crystal & symmetry & case & theory & result \\
\hline
SrCu2O3 & Cmmm & N substituting for O (3-fold site), 1 in 18 & r2SCAN & energy of substitution 3.64 eV \\
TiPd5Cu2 & I4/mmm & - & r2SCAN & calculated energy gap 0.00 eV \\